r2SCAN+rVV10 predicts that MgCdSe₂ (P4̄m2) has an energy of mixing ΔE_mix (reference states: MgSe and CdSe, both in space group F4̄3m) of 1.605 meV atom⁻¹.

PET-MAD-S 1.6 (machine-learned potential) gives Mg₃CdSe₄ (P4̄3m) an energy of mixing ΔE_mix (reference states: MgSe and CdSe, both in space group F4̄3m) of 0.516 meV atom⁻¹.